{"formula": "Zr8W", "sg": "I4/mmm", "case": "-0.5% biaxial strain in the (001) plane", "xc": "DFT-PBEsol", "average DOS within approximately ±0.2 eV of the Fermi level [states/eV per atom]": 1.540, "E(ε) − E(0) [meV/atom]": 0.370, "mean in-plane stress σ_∥ (positive = tensile) [GPa]": -0.517}
{"formula": "CuAl₈", "sg": "I4/mmm, no. 139", "case": "on the lattice of NbAl8", "xc": "r2SCAN+D3(BJ)", "average DOS within approximately ±0.2 eV of the Fermi level [states/eV per atom]": 0.309}
{"formula": "PtNi3S6", "sg": "R3", "xc": "PBEsol+SOC", "average DOS within approximately ±0.2 eV of the Fermi level [states/eV per atom]": 0.566}
{"formula": "Ta₂Nb₂CN", "sg": "P3m1, no. 156", "xc": "MS1", "average DOS within approximately ±0.2 eV of the Fermi level [states/eV per atom]": 0.379}
{"formula": "CoNiInSb", "sg": "Pmma, no. 51", "case": "+3% biaxial strain in the (100) plane", "xc": "rMS-RPBEl", "average DOS within approximately ±0.2 eV of the Fermi level [states/eV per atom]": 0.571, "spin polarization near the Fermi level [%]": -24.52, "largest local magnetic moment (spin contribution) [Bohr magnetons]": 1.140}
{"formula": "ZrTa₂Mo₂C₅", "sg": "C2/m, no. 12", "case": "+1% biaxial strain in the (100) plane", "xc": "DFT-PBEsol", "average DOS within approximately ±0.2 eV of the Fermi level [states/eV per atom]": 0.257, "E(ε) − E(0) [meV/atom]": 3.825, "mean in-plane stress σ_∥ (positive = tensile) [GPa]": 5.729}
{"formula": "YbNi₂Ge₂", "sg": "I4/mmm, no. 139", "case": "+1.5% uniaxial strain along [001]", "xc": "DFT-r2SCAN", "average DOS within approximately ±0.2 eV of the Fermi level [states/eV per atom]": 0.605, "E(ε) − E(0) [meV/atom]": 1.265, "σ (uniaxial, tension positive) [GPa]": 1.655}
{"formula": "HfTa₄C₃N", "sg": "Cm, no. 8", "case": "+1% uniaxial strain along [100], other dimensions held", "xc": "TPSS", "average DOS within approximately ±0.2 eV of the Fermi level [states/eV per atom]": 0.434}
{"formula": "Cu₂CrGeSe₄", "sg": "I4̄2m, no. 121", "case": "-3% biaxial strain in the (001) plane", "xc": "DFT-r2SCAN", "average DOS within approximately ±0.2 eV of the Fermi level [states/eV per atom]": 0.443, "spin polarization near the Fermi level [%]": 62.91, "largest local magnetic moment (spin contribution) [Bohr magnetons]": 3.602}
{"formula": "NiFe", "sg": "P4₂/mmc, no. 131", "case": "started as P42/mmc", "xc": "MS-B86bl", "average DOS within approximately ±0.2 eV of the Fermi level [states/eV per atom]": 0.562, "spin polarization near the Fermi level [%]": -45.01, "largest local magnetic moment (spin contribution) [Bohr magnetons]": 2.869, "observed": "Fe0.5Ni0.5 (alloy, Fm-3m): ordered moment 2.54 μB (single crystal, for Fe, 300 K, disordered, neutron scattering)"}
{"formula": "NdPd₂Sn₂", "sg": "I4/mmm, no. 139", "case": "on the lattice of NdPd2Ge2", "xc": "DFT-r2SCAN", "remark": "doubtful: the cell isn't fully relaxed", "average DOS within approximately ±0.2 eV of the Fermi level [states/eV per atom]": 1.281, "spin polarization near the Fermi level [%]": 57.13, "largest local magnetic moment (spin contribution) [Bohr magnetons]": 3.391}
{"formula": "Ag6CdIn", "sg": "P4/mmm", "xc": "DFT-r2SCAN", "average DOS within approximately ±0.2 eV of the Fermi level [states/eV per atom]": 0.282}
{"formula": "YRuPO", "sg": "P4/nmm, no. 129", "case": "+0.5% biaxial strain in the (001) plane", "xc": "DFT-HSE06", "average DOS within approximately ±0.2 eV of the Fermi level [states/eV per atom]": 0.230}
{"formula": "SnGe₂STe₂", "sg": "P3̄m1, no. 164", "case": "at 1 GPa", "xc": "DFT-r2SCAN", "remark": "doubtful", "average DOS within approximately ±0.2 eV of the Fermi level [states/eV per atom]": 0.048}
{"formula": "CdSnTe2", "sg": "P4/mmm", "xc": "LAK", "average DOS within approximately ±0.2 eV of the Fermi level [states/eV per atom]": 0.182, "average electron speed at the Fermi level [10⁵ m/s]": 7.173}
{"formula": "CoPdNi", "sg": "Imm2, no. 44", "xc": "OFR2", "average DOS within approximately ±0.2 eV of the Fermi level [states/eV per atom]": 0.853, "average electron speed at the Fermi level [10⁵ m/s]": 3.343, "spin polarization near the Fermi level [%]": -66.92, "largest local magnetic moment (spin contribution) [Bohr magnetons]": 1.904}
{"formula": "PdPt₂Ni₄", "sg": "C2/m, no. 12", "xc": "DFT-PBEsol", "average DOS within approximately ±0.2 eV of the Fermi level [states/eV per atom]": 1.560, "spin polarization near the Fermi level [%]": -58.67, "largest local magnetic moment (spin contribution) [Bohr magnetons]": 0.745}
{"formula": "Co₂Ga₃", "sg": "P3̄m1, no. 164", "xc": "DFT-PBEsol", "average DOS within approximately ±0.2 eV of the Fermi level [states/eV per atom]": 0.835}
{"formula": "Ti3SbO2", "sg": "P-3m1", "case": "at 3 GPa", "xc": "DFT-PBEsol", "average DOS within approximately ±0.2 eV of the Fermi level [states/eV per atom]": 0.817}
{"formula": "CoCuAuNi₂", "sg": "P4mm, no. 99", "case": "+1.6% biaxial strain in the (001) plane", "xc": "DFT (LDA)", "average DOS within approximately ±0.2 eV of the Fermi level [states/eV per atom]": 0.993, "spin polarization near the Fermi level [%]": -56.56, "largest local magnetic moment (spin contribution) [Bohr magnetons]": 1.708}
{"formula": "Ti₅Ga", "sg": "Cmmm, no. 65", "xc": "DFT-r2SCAN", "average DOS within approximately ±0.2 eV of the Fermi level [states/eV per atom]": 1.190}
{"formula": "Mn5Pd", "sg": "P-62m", "xc": "DFT-HSE06", "average DOS within approximately ±0.2 eV of the Fermi level [states/eV per atom]": 0.888, "elastic tensor component C11 [GPa]": 247.6, "elastic tensor component C12 [GPa]": 382.0, "elastic tensor component C13 [GPa]": 222.9, "elastic tensor component C33 [GPa]": 526.7, "elastic tensor component C44 [GPa]": 96.01}
{"formula": "Ta₂RuCo₃Ni₂", "sg": "Cmmm, no. 65", "xc": "DFT-PBEsol", "average DOS within approximately ±0.2 eV of the Fermi level [states/eV per atom]": 0.764, "spin polarization near the Fermi level [%]": -16.89, "arithmetic mean of the Voigt and Reuss shear moduli [GPa]": 132.2, "VRH Young's modulus [GPa]": 339.2, "largest local magnetic moment (spin contribution) [Bohr magnetons]": 0.572, "Poisson's ratio (Hill)": 0.283}
{"formula": "Ti₂Nb₂MoNi", "sg": "P4mm, no. 99", "xc": "DFT-HSE06", "average DOS within approximately ±0.2 eV of the Fermi level [states/eV per atom]": 0.794}
{"formula": "TaWN", "sg": "P4/nmm, no. 129", "xc": "DFT-PBEsol", "average DOS within approximately ±0.2 eV of the Fermi level [states/eV per atom]": 0.260}
{"formula": "Ag2Au6InSb", "sg": "C2", "xc": "OFR2", "average DOS within approximately ±0.2 eV of the Fermi level [states/eV per atom]": 0.265}
{"formula": "Sc₂Au₂Cd₃", "sg": "R3̄m, no. 166", "case": "-2.4% biaxial strain in the (0001) plane", "xc": "DFT-r2SCAN", "average DOS within approximately ±0.2 eV of the Fermi level [states/eV per atom]": 0.437, "E(ε) − E(0) [meV/atom]": 15.06, "mean in-plane stress σ_∥ (positive = tensile) [GPa]": -4.808}
{"formula": "NaHgBr₃", "sg": "Pm3̄m, no. 221", "xc": "LDA (VWN)", "average DOS within approximately ±0.2 eV of the Fermi level [states/eV per atom]": 0.183}
{"formula": "Ru₂CoPt₄Ti", "sg": "P4/mmm, no. 123", "xc": "DFT (LDA)", "remark": "not the ground state", "average DOS within approximately ±0.2 eV of the Fermi level [states/eV per atom]": 1.218, "spin polarization near the Fermi level [%]": -20.33, "largest local magnetic moment (spin contribution) [Bohr magnetons]": 1.665}
{"formula": "MgHgPt3Si", "sg": "R3m", "xc": "DFT (LDA)", "average DOS within approximately ±0.2 eV of the Fermi level [states/eV per atom]": 0.193}
{"formula": "Ti5Mg2", "sg": "C2/m", "case": "+0.75% uniaxial strain along [010]", "xc": "MS0", "average DOS within approximately ±0.2 eV of the Fermi level [states/eV per atom]": 1.247}
{"formula": "Fe6AlGe", "sg": "P-6m2", "case": "spins alternating (0001) planes", "xc": "optB88-vdW", "average DOS within approximately ±0.2 eV of the Fermi level [states/eV per atom]": 1.287, "largest local magnetic moment (spin contribution) [Bohr magnetons]": 1.591}